First-principles data

tetragonal Ta₃W₂ (space group I4/mmm, tetragonal) was studied in r²SCAN, where its mean Bader charge (Ta) equals 0.50 e and its mean Bader charge (W) equals -0.75 e.
Within r²SCAN, monoclinic NaO₇Se₂Sm (space group P2₁/c, monoclinic) is found to have an electrons per atom (filled shells, Sm 5d) of 1.1, a band centre from the valence band top (filled shells, Sm 5d) of -3.42 eV, an electrons per atom (filled shells, Se 4p) of 1.8, a band centre from the valence band top (filled shells, Se 4p) of -5.21 eV, an electrons per atom (filled shells, O 2p) of 4.9 and a band centre from the valence band top (filled shells, O 2p) of -2.63 eV.